First-principles data

We ran r2SCAN, from the Fermi surface on Ag3Zn5Al3 (P3m1) and found that its directionally averaged Drude plasma energy is 6.60 eV.
We ran r2SCAN+rVV10, from the Fermi surface on Sc15Os5C19 (P2/m) and found that its directionally averaged Drude plasma energy is 1.91 eV.
When Mo2Co (I4/mcm) is calculated with r2SCAN, from the Fermi surface, the directionally averaged Drude plasma energy is 3.46 eV.
When Au2SnSb (Pmmn) is calculated with r2SCAN, from the Fermi surface, the directionally averaged Drude plasma energy is 6.69 eV.
When AuGe (Cmcm) is calculated with r2SCAN, from the Fermi surface, the directionally averaged Drude plasma energy is 6.45 eV.
When Cu9Au5 (R-3m) is calculated with r2SCAN, from the Fermi surface, the directionally averaged Drude plasma energy is 6.79 eV.
We ran r2SCAN, from the Fermi surface on CsBiInCl6 (F-43m) and found that its directionally averaged Drude plasma energy is 2.56 eV.
When Ir2Ga3 (P-3m1) is calculated with r2SCAN, from the Fermi surface, the directionally averaged Drude plasma energy is 5.86 eV.
We ran r2SCAN, from the Fermi surface on Ta3WN4 (P-6m2) and found that its directionally averaged Drude plasma energy is 4.37 eV.
We ran r2SCAN, from the Fermi surface on ScPo (Fm-3m) and found that its directionally averaged Drude plasma energy is 3.79 eV.
We ran r2SCAN+rVV10, from the Fermi surface on SrY3Te4 (I4/mmm) and found that its directionally averaged Drude plasma energy is 4.38 eV.
When Sm12Ni27Sb20 (P-6) is calculated with r2SCAN+rVV10, from the Fermi surface, the directionally averaged Drude plasma energy is 2.02 eV.
When Ba5SnBr4 (I4/m) is calculated with r2SCAN, from the Fermi surface, the directionally averaged Drude plasma energy is 2.87 eV.
We ran r2SCAN, from the Fermi surface on Pa3Tc2CoSn3 (P-62m) and found that its directionally averaged Drude plasma energy is 2.07 eV.
When Ru2CuAl3 (Cmmm) is calculated with r2SCAN, from the Fermi surface, the directionally averaged Drude plasma energy is 4.49 eV.
When BaAcC4 (C2/m) is calculated with r2SCAN, from the Fermi surface, the directionally averaged Drude plasma energy is 3.51 eV.